Calculated properties

benzotriazole adsorbed on Ir(111), with a quarter layer of O in fcc hollows (2×2), molecular adsorption, coverage 0.98 nm⁻² by r2SCAN+rVV10 → net Bader charge on the adsorbate 0.12 e, work function change on adsorption -1.56 eV
benzene adsorbed on bare α-Al2O3(0001), molecular adsorption, coverage 0.73 nm⁻² by r2SCAN+rVV10 → net Bader charge on the adsorbate 0.03 e, vacuum level shift on adsorption -0.42 eV
hexafluorobutadiene adsorbed on bare amorphous InGaZnO4, molecular adsorption, coverage 0.86 nm⁻² by r2SCAN+rVV10 (remark: one small patch, and a learned potential made the glass; a bond of the surface opens) → net Bader charge on the adsorbate 0.10 e, vacuum level shift on adsorption 0.49 eV
MeSH adsorbed on TiN(111), with a full layer of NH in the places of the next N, coverage 1.08 per nm², intact by r2SCAN+rVV10 (remark: an idealized termination) → net Bader charge on the adsorbate -0.01 e, work function change on adsorption 0.37 eV
Ru(EtCp)(dmpd) adsorbed on Ru(0001) precovered with 1.3 (EtCp) per nm², 1.59 nm² cell, dmpd: 2,4-dimethylpentadienyl by rev-vdW-DF2 → net Bader charge on the adsorbate -0.09 e, work function change on adsorption -0.59 eV, highest harmonic wavenumber of the adsorbate 3123 cm-1
SiH2(NEt2)2 adsorbed on dried amorphous SiO2, with strained, exposed Si and 1.4 free OH per nm², molecular adsorption, coverage 0.69 nm⁻² by r2SCAN+rVV10 (remark: one small patch, and a learned potential made the glass; the surface is metastable, as it has a lower form; at best metastable, as a reacted form is lower in r2SCAN+rVV10) → net Bader charge on the adsorbate 0.10 e, vacuum level shift on adsorption -1.24 eV
TiI₂/Ti₅Si₃(0001) with mixed Si/Ti termination by rev-vdW-DF2 (remark: some starts fell apart, so it may be short-lived) → net Bader charge on the adsorbate 0.03 e, work function change on adsorption (one adsorbate per 1.44 nm²) 0.11 eV, highest harmonic wavenumber of the adsorbate 226 cm-1
MoOCl4 adsorbed on Mo(110) precovered with 7.1 CH3 per nm², 1.12 nm² cell by rev-vdW-DF2 (remark: the layer rearranges into a higher form than its reference, and a lower one may exist) → net Bader charge on the adsorbate -2.01 e, work function change on adsorption 1.32 eV, highest harmonic wavenumber of the adsorbate 524 cm-1
atomic H adsorbed on Ru/Si-terminated CsCl-type RuSi(110) by rev-vdW-DF2 → net Bader charge on the adsorbate -0.15 e, work function change on adsorption (one adsorbate per 0.97 nm²) 0.03 eV, highest harmonic wavenumber of the adsorbate 1854 cm-1
SiI₂N(C(CH₃)(NCH(CH₃)₂))(CH(CH₃)₂) surface species on (111)-oriented, Ni/Si-terminated NiSi by rev-vdW-DF2 → net Bader charge on the adsorbate -0.38 e, work function change on adsorption (one adsorbate per 1.54 nm²) -0.92 eV, highest harmonic wavenumber of the adsorbate 3117 cm-1
Rh(C2H4)2(acac) adsorbed on Rh(111) precovered with 15.9 Si per nm², 1.57 nm² cell, acac: acetylacetonate by rev-vdW-DF2 → net Bader charge on the adsorbate 0.02 e, work function change on adsorption -0.48 eV, highest harmonic wavenumber of the adsorbate 3113 cm-1
atomic H adsorbed on graphite(0001), at an adsorbate coverage of 0.77 per square nanometre by r2SCAN+rVV10 → net Bader charge on the adsorbate 0.04 e, work function change on adsorption -0.18 eV, magnitude of the adsorbate's Hirshfeld spin moment 0.05 μB